GGA-PBEsol gives the (11-20) surface of LaNiO3 (R-3c) (5.4 Å film) a surface energy σ of 1.10 J m⁻². r2SCAN+D3(BJ) gives the (010) surface of RbCO2 (Pbam) (5.6 Å film) a surface energy σ of 1.57 J m⁻². SevenNet-0 (machine-learned potential) predicts that a (100)-oriented surface of V8Mo (I4/mmm, no. 139) (4.5 Å thick layer) has a surface energy σ of 3.31 J m⁻². MACE-MPA-0 (machine-learned potential) predicts that the (10-10) surface of ZrNi3Ge2 (P63/mmc) (6.8 Å film) has a surface energy σ of 1.66 J m⁻². HSE predicts that a (11-20)-oriented surface of ZnSn2Bi (R3m, no. 160) (6.5 Å thick layer) (remark: doubtful: it includes the strain energy of another functional's geometry) has a surface energy σ of 0.31 J m⁻². WC predicts that a (0001)-oriented surface of gallium phosphide (GaP) (R-3m, no. 166) (19.1 Å thick layer) (remark: doubtful: it includes the strain energy of another functional's geometry) has a surface energy σ of 1.61 J m⁻². Experiment gives GaP (F-43m) a surface energy of 0.94 J/m² ((110) face, fracture energy, fracture experiments). GGA-PBEsol predicts that a (110)-oriented surface of V2RhPd2 (I4/mmm, no. 139) (5.7 Å thick layer) has a surface energy σ of 2.55 J m⁻². vdW-DF-C09 gives the (11-20) surface of NiPtBi2 (P-3m1) (10.7 Å film) a surface energy σ of 1.13 J m⁻². r²SCAN predicts that the (0001) surface of Ag3ZnIn3 (P63/mmc) (4.5 Å film) has a surface energy σ of 0.74 J m⁻². DFT-LDA gives the (10-11) surface of AlB2-type MgB2 (P6/mmm) (8.5 Å film) (remark: doubtful: it includes the strain energy of another functional's geometry) a surface energy σ of 2.26 J m⁻². GGA-PBEsol predicts that a (110)-oriented surface of BaCd (Pm-3m, no. 221) (8.8 Å thick layer) has a surface energy σ of 0.51 J m⁻². r2SCAN+rVV10 gives a (010)-oriented surface of dinickel silicide (Ni2Si) (Pmmn, no. 59) (3.8 Å thick layer) a surface energy σ of 2.44 J m⁻². r2SCAN+SOC gives a (010)-oriented surface of Hg2Zn3S5 (Imm2, no. 44) (9.9 Å thick layer) (remark: doubtful: it includes the strain energy of another functional's geometry) a surface energy σ of 0.30 J m⁻². GGA-PBEsol predicts that the (110) surface of Ti4CoAg (P4/mmm) (8.3 Å film) has a surface energy σ of 2.09 J m⁻². HSE predicts that a (100)-oriented surface of AgHg2BSe4 (I-4, no. 82) (11.5 Å thick layer) (remark: doubtful: it includes the strain energy of another functional's geometry) has a surface energy σ of 0.39 J m⁻². DFT-LDA gives a (11-20)-oriented surface of Ga2PSb (P3m1, no. 156) (4.1 Å thick layer) (remark: doubtful: it includes the strain energy of another functional's geometry) a surface energy σ of 0.51 J m⁻². HSE predicts that the (110) surface of CuMoO4 (Cmcm) (4.8 Å film) (remark: doubtful) has a surface energy σ of 0.20 J m⁻². r²SCAN predicts that a (001)-oriented surface of CsI4 (P21/c, no. 14) (15.3 Å thick layer) has a surface energy σ of 0.08 J m⁻². r2SCAN+D3(BJ)-ATM predicts that a (0001)-oriented surface of Mg3YSc3 (P63/m, no. 176) (5.2 Å thick layer) has a surface energy σ of 1.17 J m⁻². r2SCAN+SOC predicts that a (100)-oriented surface of Ba8Ca (I4/mmm, no. 139) (12.8 Å thick layer) (remark: doubtful: it includes the strain energy of another functional's geometry) has a surface energy σ of 0.40 J m⁻². HSE predicts that a (010)-oriented surface of AgAuS2 (C2/m, no. 12) (7.2 Å thick layer) (remark: doubtful: it includes the strain energy of another functional's geometry) has a surface energy σ of 1.06 J m⁻². SevenNet-l3i5+D3(BJ) (machine-learned potential) gives a (100)-oriented surface of Ga2AsSb (Pmn21, no. 31) (10.4 Å thick layer) a surface energy σ of 0.71 J m⁻². PET-MAD-S 1.6 (machine-learned potential) gives the (110) surface of CaLa4Ag5 (P4/mmm) (10.5 Å film) a surface energy σ of 0.74 J m⁻². HSE predicts that a (010)-oriented surface of IrRh2In3 (Cmmm, no. 65) (13.1 Å thick layer) (remark: doubtful: it includes the strain energy of another functional's geometry) has a surface energy σ of 1.43 J m⁻².